First-principles data

We ran transition-state theory on rev-vdW-DF2//r²SCAN+rVV10 on the reaction Ru(tmm)(CO)3 → Ru(tmm)(CO)2* + CO* (Ru(tmm)(CO)3 = tricarbonyl(trimethylenemethane)ruthenium) at a full inhibitor layer of bis(dimethylamino)dimethylsilane (bound by SiMe2(NMe2)2 → SiC6H17N2* + ½ H2; 1.2 per nm²) on Pt (111), bare (1.67 nm² cell, gas at 10 Pa) (remark: not checked against measurements; with estimated vibrations) and found that its Arrhenius activation energy of the reaction from the adsorbed state (250 °C) is 0.06 eV, its log10 of the rate constant of the reaction from the adsorbed state in s⁻¹ (250 °C) is 12.5, its log10 of the reverse rate constant in s⁻¹ (250 °C) is 3.1 and its log10 of the reaction probability per collision (250 °C) is 0.0.

When an isolated pair of neutral Rb and W atoms (lowest electronic state found, head-on collision, by centre-of-mass energy) is calculated with scalar-relativistic r²SCAN (remark: not checked against measurements), the distance of closest approach (at 300 eV) is 0.938 Å, the distance of closest approach (at 1000 eV) is 0.691 Å and the distance of closest approach (at 3000 eV) is 0.510 Å.

We ran LDA on PBEsol geometries on random substitution of nitrogen by hydrogen in W2N [I41/amd, tetragonal] (6.2 per 100 lattice sites, or 19% of the N sites) and found that its density of states at the Fermi level is 0.44 states/(eV atom).

When Br at the Se position (BrSe) in GeAsSe [Pnna, orthorhombic] is calculated with r²SCAN+rVV10, the Bader charge of the Br atom (defect charge +1) is -0.39 e and the Bader charge of the Br atom (defect charge -1) is -0.47 e.

We ran PBEsol + Boltzmann transport with electron-phonon scattering on ε-HfH2 (remark: the same calculation in r2SCAN missed its lab check) and found that its phonon-limited resistivity at 295 K (along a) is 11.7 μΩ cm, its phonon-limited resistivity at 295 K (along c) is 11.5 μΩ cm, its phonon-limited resistivity at 295 K (from the conductivity's mean over directions) is 11.6 μΩ cm and its electron mean free path at 295 K, as ρλ over the phonon-limited resistivity is 15.9 nm.

When the reaction SiH3Cl* → SiH2Cl* + H* on Ni-terminated δ-Ni2Si(100) (axes b < a < c) is calculated with harmonic transition-state theory on RPBE//rev-vdW-DF2 (remark: it probably has a faster way to split), the log10 of the forward rate constant in s⁻¹ (200 °C) is 12.8, the log10 of the forward rate constant in s⁻¹ (300 °C) is 12.9, the log10 of the forward rate constant in s⁻¹ (400 °C) is 12.9, the log10 of the backward rate constant in s⁻¹ (300 °C, per site at unit coverages) is 9.3 and the log10 of the reaction probability per collision from the gas (300 °C) is 0.0.

When the fragmentation of an isolated Fe(PF3)3 molecule into Fe(PF3)2⁻ and PF3 upon electron attachment is calculated with ωB97M-V//ωB97X-D3(BJ) (remark: not checked against measurements), the thermochemical threshold energy at 0 K is 0.07 eV.

When gaseous Cu(hfac) (name: (hexafluoroacetylacetonato)copper) is calculated with r²SCAN-D4//ωB97X-D3(BJ) (remark: not checked against measurements; the double hybrid and the other functionals disagree), the vertical ionization energy is 8.71 eV and the adiabatic ionization energy is 8.38 eV.

When the reaction CH3C(CH2)(CH3)NH2* → CH3C(CH)(CH3)NH2* + H* on Rh(111) is calculated with harmonic transition-state theory on r²SCAN+rVV10//rev-vdW-DF2 (remark: the same calculation in rev-vdW-DF2 missed its lab check on barriers; the slab's lower magnetic state isn't used), the log10 of the forward rate constant in s⁻¹ (200 °C) is 10.8, the log10 of the forward rate constant in s⁻¹ (300 °C) is 11.2, the log10 of the forward rate constant in s⁻¹ (400 °C) is 11.4 and the log10 of the backward rate constant in s⁻¹ (300 °C, per site at unit coverages) is 7.2.

When Sb on Si's site in 3C-SiC [F-43m] (charge +1, no free-carrier scattering, 1e20 defects/cm³) is calculated with r²SCAN + T-matrix and Boltzmann transport (remark: this method missed its lab check on dopants that give free carriers; the defect's scattering is probably a little low; may not be converged in the phonon mesh), the lattice thermal conductivity at 300 K (with only the defect's force-constant change) is 416 W/(m K).

We ran r²SCAN+rVV10 on the etch step (*O)SiF3 + COF2(g) → *OCOF + SiF4(g) (COF2 breaking the last Si-O back bond; once the site has reacted with 1 HF) on amorphous SiO2 with 4.1 × 10¹⁴ F atoms/cm² (at the Si that starts bonded to F at 1.56, F at 1.57, F at 1.57 and O at 1.61 Å, whose 1.61 Å bond breaks, 1.45 nm² cell) (remark: one patch of a glass that a learned potential made; one site of one small amorphous model; the surface is metastable, as it has a lower form) and found that its length of the new O-C bond in the product is 1.32 Å.

We ran harmonic transition-state theory on RPBE//rev-vdW-DF2 on the reaction Ni(Me-amd)* → Ni* + Me-amd* on Ni(111) (Me-amd: N,N'-dimethylacetamidinate) and found that its log10 of the forward rate constant in s⁻¹ (200 °C) is 9.6, its log10 of the forward rate constant in s⁻¹ (300 °C) is 10.2, its log10 of the forward rate constant in s⁻¹ (400 °C) is 10.6 and its log10 of the backward rate constant in s⁻¹ (300 °C, per site at unit coverages) is 11.3.

We ran r²SCAN ΔSCF on HSE06 geometries on the mean line of the regular Si atoms inside the Si in a stack of SiO2/Si(110) interface (remark: one small model of the interface) and found that its core-level Si 2p binding energy (from the valence band maximum of Si, calibrated to one measured line) is 99.28 eV.

We ran HSE06 on r²SCAN geometries on an H atom (neighbours Ga at 1.55 Å (which has 3 O); nearest O at 2.73 and 2.74 Å) at an O vacancy holding one H (charge 0; as H on metal; the missing O was bonded to 2 In and 1 Ga; nearest metals Ga at 1.7 Å, In at 2.6 Å, Ga at 2.9 Å, Zn at 3.2 Å and Ga at 3.5 Å) in amorphous InGaZnO4 of low density (5.53 g/cm³) (remark: a learned potential made the glass; it may ionize in a larger cell; this form is never the stable one in HSE06) and found that its net s spin on the atom (in its PAW sphere) is 0.003 electrons.

We ran RPBE on Pd on Cu's site in theta-CuAl2 [I4/mcm] (remark: not checked against measurements) and found that its relaxation volume is 4.6 Å³, its slope of the formation energy with tensile biaxial strain in the (001) plane is -23 meV/% and its slope of the formation energy with tensile strain under uniaxial stress along [100] is -7 meV/%.

When Pd3Pb2Te2 [Pmmn] (r2SCAN structure, axes a < c < b) is calculated with GGA-PBEsol, the ballistic conductance per area (across the (001) plane) is 0.169 ×10¹⁵ S/m², the ballistic conductance per area (across the (100) plane) is 0.244 ×10¹⁵ S/m², the ballistic conductance per area (across the (010) plane) is 0.240 ×10¹⁵ S/m², the ballistic conductance per area (across the (110) plane) is 0.248 ×10¹⁵ S/m², the ballistic conductance per area (across the (101) plane) is 0.218 ×10¹⁵ S/m² and the ballistic conductance per area (across the (011) plane) is 0.217 ×10¹⁵ S/m².

When the reaction Si-N + CH3OH → Si-OCH3 + H-N of one molecule with one Si-N bond in SiN:H (amorphous, H content 20 at.%, model Si44N62H26) (at one 1.76 Å bond picked as typical, with the attacked Si bonded to 4 N, and the leaving N to 3 Si at angles of 120° and 122° to the bond, in the product) is calculated with r²SCAN+rVV10 (remark: the glass is a bond-switching model; the attacked bond doesn't fully break), the Bader charge of the attacked Si is 3.11 e, the Bader charge of the leaving N is -1.98 e, the Bader charge of the molecule's O is -1.38 e and the Bader charge of the transferred H is 0.43 e.

When the gas-phase reaction Sc(triaz)3 → Sc(triaz)2 + triaz (triaz: 1,3-diisopropyltriazenido) is calculated with a collision-limit estimate on ωB97M-V//PBE0-D3(BJ) (remark: not checked against measurements; the functionals disagree widely), the log10 of an upper bound on the high-pressure rate constant in s⁻¹ (200 °C) is -28.1, the log10 of an upper bound on the high-pressure rate constant in s⁻¹ (300 °C) is -18.9 and the log10 of an upper bound on the high-pressure rate constant in s⁻¹ (400 °C) is -12.4.

When the Se-Se pair (SeSi–SeSi) in Si (net spin 1 μB at charge +1 and 0 μB at charge 0) is calculated with DD-r²SCAN (remark: from an extrapolated curve; such barriers missed their lab check, and real ones can be far lower), the classical capture barrier from the configuration-coordinate curves (electron capture at charge +1) is 0.79 eV.

We ran r²SCAN on Mo-doped Ir Σ5 (310)[001] symmetric tilt grain boundary (fcc) (one solute atom per 0.94 nm²) (remark: not checked against measurements) and found that its free-surface segregation energy from a substitutional site in bulk Ir (negative if bound) (solute at its most stable site on either fracture surface) is -0.27 eV.

When SiHI adsorbate on CoSi2(111), Si-terminated is calculated with RPBE//rev-vdW-DF2 (remark: the same calculation in rev-vdW-DF2 missed its lab check), the formation energy (against SiH4(g), HI(g) and H2(g)) is -1.16 eV.

We ran ωB97M-V/SMD//B3LYP-D4 on the aqueous cleavage of the Ga-O bond of Ga(OH)2(H2O)-OIn(OH)2(H2O) (a cluster model of an oxide of In, Ga, Zn or Sn, such as IGZO or ITO) by HF with H3O⁺ (3 further explicit waters, etchant at 1 mol/L, its parts already together, a path on which the metal first binds the new group) (remark: this method missed its lab check; includes the metal's uptake of water; the metal may hold too few waters; forms with a further bridge, which can be much lower, were left out) and found that its electronic energy of the product complex relative to the separated reactants is -169.2 kJ/mol.

We ran scalar-relativistic r²SCAN on an isolated Be⁰–K⁰ atom pair (lowest electronic state found, head-on collision, by centre-of-mass energy) (remark: not checked against measurements) and found that its distance of closest approach (at 1000 eV) is 0.2761 Å and its distance of closest approach (at 3000 eV) is 0.1518 Å.

We ran r²SCAN-D4//ωB97X-D3(BJ) on the gas-phase bond fission of CoF(CO)3 yielding Co(CO)3 + F (remark: not checked against measurements; a ground state's spin is unsure) and found that its bond dissociation energy at 0 K is 4.13 eV.

When V_O + N near the interface of a-Al2O3 on a-InGaZnO4 (2.5 Å into the amorphous InGaZnO4 from interface 2) is calculated with HISS (remark: one site in one model; includes a wider rearrangement of the stack; not checked against measurements), the binding energy (positive if bound) relative to a free N atom (Fermi level at the CBM of amorphous InGaZnO4) is 5.26 eV.

We ran PBE0-D3(BJ) on gaseous YCp2(OSiMe3) and found that its dipole moment is 1.20 D, its HOMO energy is -6.44 eV, its calculated HOMO-LUMO gap is 5.11 eV, its zero-point energy is 740.2 kJ/mol, its standard entropy at 298 K is 613 J/(mol K) and its harmonic wavenumber of the strongest infrared band is 995 cm-1.

When the reaction RuO4 → RuO3* + O* at a full inhibitor layer of N,N-dimethylaniline (bound by PhNMe2 → C8H10N* + ½ H2; 2.2 per nm²), less one molecule per cell, on clean (100)-oriented TiN surface (1.78 nm² cell, gas at 10 Pa) is calculated with transition-state theory on rev-vdW-DF2//r²SCAN+rVV10 (remark: not checked against measurements; from a constrained structure, not a true saddle; its electronic state is in doubt; other bonds change too; with estimated vibrations), the log10 of the net rate per site in s⁻¹, ignoring competing reactions (150 °C) is 4.3, the log10 of the net rate per site in s⁻¹, ignoring competing reactions (250 °C) is 4.3 and the log10 of the net rate per site in s⁻¹, ignoring competing reactions (350 °C) is 4.2.

When the gas-phase reaction Sn(OMe)2 → SnH(OMe) + HCHO is calculated with ωB97M-V//PBE0-D3(BJ) (remark: not checked against measurements; the saddle lies below the separated products), the activation enthalpy at 298 K (one step) is 142.7 kJ/mol, the Gibbs energy of activation at 298 K and 1 bar (one step) is 142 kJ/mol, the Gibbs energy of activation at 500 K and 1 bar (one step) is 141 kJ/mol and the Gibbs energy of activation at 700 K and 1 bar (one step) is 140 kJ/mol.

When Sb-substituted wurtzite AlN (33.3% cation-site substitution) (stress-free, one quasi-random Al32Sb16N48 cell) is calculated with LDA (remark: the gap is narrow, which makes responses unsure; linear only in small fields), the static permittivity perpendicular to c (at fixed strain) is 33.31 and the static permittivity along c (at fixed strain) is 32.61.

When ZnCl2 (solid) (layered structure, space group P42/nmc, 2 formula units per primitive cell) is calculated with PBE0-D4//rev-vdW-DF2 (remark: the same calculation in rev-vdW-DF2 missed its lab check on differences between like compounds; melting and decomposition are ignored), the log10 of the vapor pressure in Pa (25 °C) is -11.7, the log10 of the vapor pressure in Pa (275 °C) is -0.3, the log10 of the vapor pressure in Pa (325 °C) is 0.9, the log10 of the vapor pressure in Pa (375 °C) is 1.8 and the sublimation temperature at a vapor pressure of 1 Torr is 666 K.

We ran r²SCAN ΔSCF on r²SCAN+rVV10 geometries on a surface N atom (bonded to 2 H and Si, and to Si of the adsorbate; level with the adsorbate-free surface's top heavy atom) beside intact adsorbed SiH2I2 on β-Si3N4(0001) slab terminated by 6.0 NH2 and 6.0 NH per square nanometer of surface (coverage 0.67 per nm²) (remark: its lab check passed, but had no case like this) and found that its core-level N 1s binding energy (from the vacuum level of the adsorbate-free surface, calibrated to one measured line) is 403.19 eV, its core-level N 1s binding-energy shift (relative to the substrate's own line) is 2.77 eV, its initial-state part of the N 1s shift (relative to the substrate's own line) is 2.18 eV and its final-state (screening) part of the N 1s shift (relative to the substrate's own line) is 0.59 eV.

We ran HSE06 (partly with r²SCAN force constants) + T-matrix and Boltzmann transport on W at the B position (WB) in cubic BN (neutral, 1 unpaired electron, 1e20 defects/cm³) (remark: the same calculation in r2SCAN missed its lab check; leaves out scattering by the defect's spin or reorientation; from a small supercell, whose images affect the defect strongly; the force constants are rough) and found that its lattice thermal conductivity at 200 K is 278 W/(m K), its lattice thermal conductivity at 400 K is 267 W/(m K) and its lattice thermal conductivity at 600 K is 241 W/(m K).